## vacant four-coordinate lattice site next to Al in HfO$_2$ at a chemical potential offset Δμ(O) = −3 eV
r2SCAN (Freysoldt) results
thermal trap depth (1st electron): 1.44 eV
E$_{rel}$ (first electron): 1.26 eV
effective correlation energy U: 0.294 eV